Simulation summary

With r2SCAN+rVV10, we obtain for tetragonal AsCl5Cs2 [I4mm] an elongation ratio of the Wulff shape of 1 and a flatness of the equilibrium crystal habit of 1.15.

Calculations on tetragonal AuInPd4 [P4/mmm] with r2SCAN+rVV10 yield a shear modulus μ of 40 GPa and a Young's modulus (Y) of 111 GPa.

Calculations on a (212)-oriented surface of tetragonal AuGa2Ti [P4/mmm] with DFT (r2SCAN) yield an E_vac − E_F of 4.38 eV.

With r2SCANh, we obtain for rhombohedral In3O6V [R-3] an average volume per atom of 12.3 Å³ per atom.

With hybrid DFT (HSE06), we obtain for Ag3V4O12 [P2/c] a calculated band-gap energy of 1.30 eV.

Calculations on orthorhombic Ag2In2S5Zn [C2221] with r2SCAN+rVV10 yield a shear modulus μ of 16 GPa and a Young's modulus (Y) of 46 GPa.

With r2SCAN+U, scaled to measurement, we obtain for Ga2O4Zn spinel a r²SCAN+U emission energy E_em of Mn²⁺ of 2.47 eV.

Calculations on MnCuGa [Imma] with DFT (r2SCAN) yield a bulk modulus B_0 of 112 GPa.